Simulation summary

formula; symmetry; system; theory; remark; result; lab value
trigonal CoAl2(10-10) slab; P-3m1; 4.8-Å-thick slab; PBE; -; "electronic density of states near the Fermi level (within about 0.2 eV) 0.837 states/eV per atom; spin polarization around the Fermi energy -62.13 %; maximum local spin moment 1.565 μB"; -
triclinic SnHfSi2O8; P-1; -; PBEsol; -; mh* (harmonic average over directions) 1.739 m₀; -
trigonal HfSeS; P3m1; -; HSE06@PBE; -; calculated direct band gap 2.498 eV; -
monoclinic ordered In0.5Ga0.25Al0.25P; Pm; -; PET-OMAD-S (machine-learned potential); -; atomic volume 23 Å³/atom; -
monoclinic ordered PtS0.75Se0.75Te0.5; Pm; -; PBEsol; -; electronic density of states near the Fermi level (within about 0.4 eV) 0.243 states/eV per atom; -
rhombohedral Li3Ga2; R-3m; -; PBEsol; -; "cell parameter a 4.342 Å; c 13.79 Å"; a = 4.367, c = 13.896 Å (Al2Li3 type)
rhombohedral ordered Mg0.5Zn0.5SiO3; R3; -; HSE03; -; "calculated largest gap near EF 6.380 eV; calculated energy separation between the highest filled and lowest empty states 6.380 eV"; -
Ge3N4; P31c; Si substituting for Ge (site 2 of 2), 1 in 12; r2SCAN; doubtful: it includes the strain energy of another functional's geometry; substitution energy E_sub -2.5 eV; -